Computed values

crystal; space group; theory; remark; Ge₂Se₃–Pb₂Se₃ mixing energy (R3̄m endmembers as reference) [meV atom⁻¹]
monoclinic PbGeSe₃; #10; PET-OMat-S (machine-learned potential); doubtful: it includes the strain energy of another functional's geometry; 73.34